Computed values

Formula	Symmetry	System	Method	Lowest optical phonon at the zone centre (negative if imaginary) [cm⁻¹]
AgNaS	P6̄m2	-	DFT-PBEsol	94.29
CdI2-type ZrTe₂	-	+3% strain applied along the [112̄0] axis	BEEF-vdW	92.63
SnHgS₂	P6₃mc	-	DFT (LDA)	15.71
SnCl4	C2/c	at 3 GPa	rVV10	50.34